First-principles data

indium gallium aluminum antimonide InGa4AlSb6 (Cm, No. 8), (010)-oriented surface, d_slab = 19.6 Å
functional: DFT-HSE06
surface energy σ: 0.43 J m⁻²

hafnium(IV) nitride (R-3m, No. 166), (11-20)-oriented surface, d_slab = 6.8 Å
functional: DFT-PBEsol
surface energy σ: 2.25 J m⁻²

simple cubic polonium, (311)-oriented surface, d_slab = 6.0 Å
functional: DFT-r2SCAN
surface energy σ: 0.22 J m⁻²

Zr (Fm-3m), (110) surface, 4.7 Å film
functional: PET-OMAD-S (machine-learned potential)
surface energy σ: 1.69 J m⁻²
lab value: Zr (α (hcp), P63/mmc): mean surface energy = 1.9 J/m²

Bi2S3 (R-3c), (0001) surface, 12.4 Å film
functional: DFT-r2SCAN
surface energy σ: 0.33 J m⁻²

strontium ruthenium lead oxide SrRuPb2O6 (P21/c, No. 14), (001)-oriented surface, d_slab = 16.6 Å
functional: SevenNet-l3i5 (machine-learned potential)
surface energy σ: 0.47 J m⁻²

Y-Co-Ga compound YCoGa (P-62m, No. 189), (10-10)-oriented surface, d_slab = 17.9 Å
functional: SOGGA
remark: doubtful: it includes the strain energy of another functional's geometry
surface energy σ: 1.74 J m⁻²

magnesium scandium selenide MgSc2Se (R-3m, No. 166), (11-20)-oriented surface, d_slab = 7.2 Å
functional: DFT (LDA)
remark: doubtful: it includes the strain energy of another functional's geometry
surface energy σ: 1.06 J m⁻²